Calculated properties

cubic RuRhAl2 [Fm-3m, #225] by r²SCAN (remark: metallic, and in good metals electrons carry most of the heat) -> electron thermal conductivity ke at 300 K (WF law) 270 W/(m·K), bulk-to-shear modulus ratio 1.66, compressional wave velocity 7.00 km s⁻¹, sound velocity vT (shear mode) 4.04 km s⁻¹, vm 4.49 km s⁻¹, ΘD 566 K, theoretical minimum κL 1.5 W/(m·K)
triclinic ErMoO4Br [P-1, #2] by r²SCAN -> cell volume per atom 17.4 Å^3/atom
tetragonal Sr2CaGa [I-4, #82] by r²SCAN -> saturation magnetisation μ_0M_s 0.038 T, spin polarization at the Fermi level 97 %
monoclinic EuSi(PO4)2 [C2/m, #12] by HSE06 -> calculated band gap 3.79 eV